Crystal  Space group  experiment  Theory  E_f [eV atom⁻¹]
orthorhombic LiCN  Cmcm  LiCN (Pnma): formation enthalpy = -121 kJ/mol  r2SCAN  -0.21
cubic Th2W2O7  Fd-3m  -  r2SCAN  -2.73
triclinic LiMnOs3  P-1  -  r2SCAN  0.02
orthorhombic MnInO(AsO4)  Pnnm  -  r2SCAN+U+rVV10  -1.74
monoclinic InC2  P21/c  -  r2SCAN+rVV10  0.02
monoclinic MgMn2Rh2P4  P21/m  -  r2SCAN+rVV10  -0.62
rhombohedral Nb15Al3Sn2  R-3  -  r2SCAN  -0.22
monoclinic Mn2AlO2F3  P21  -  r2SCAN+U  -2.94